Computed values

surface step RuCl4* + Si* → RuCl3* + SiCl* on the (0001) face of ruthenium
functional: harmonic transition-state theory on r²SCAN+rVV10//rev-vdW-DF2
remark: the same calculation in rev-vdW-DF2 missed its lab check on barriers; close to its periodic image, so may depend on the cell's size
log10 k_fwd (s⁻¹ per site, unit coverages) at 200 °C: 1.9
log10 k_fwd (s⁻¹ per site, unit coverages) at 300 °C: 4.0
log10 k_fwd (s⁻¹ per site, unit coverages) at 400 °C: 5.4
log10 of the site-normalized backward rate constant in s⁻¹ at unit coverages, 300 °C: 6.2

H abstraction from adsorbed SiH2OC(CH3)(CHC(CH3)(O)), giving SiHOC(CH3)(CHC(CH3)(O))* + H*, on Mo(321)
functional: harmonic transition-state theory on RPBE//rev-vdW-DF2
log10 of the forward rate coefficient in s⁻¹ at 200 °C: 12.3
log10 of the forward rate coefficient in s⁻¹ at 300 °C: 12.5
log10 of the forward rate coefficient in s⁻¹ at 400 °C: 12.7
log10 of the site-normalized backward rate constant in s⁻¹ at unit coverages, 300 °C: 4.1